Simulation summary

crystal & case & method & remark & reaction energy for chemisorption from the gas, with reaction at the surface (negative = exothermic) [eV] \\
\hline
HfCp(NMe2)3 adsorbed on bare GaN(10-10) & coverage 0.55 per nm², reacted: split into HfC9H17N2 (on Ga and N) and C2H6N (on Ga), 4 Hf-C and 1 Hf-N bonds opened & RPBE-D3//r2SCAN+rVV10 & not checked against measurements; other products may be lower & -3.42 \\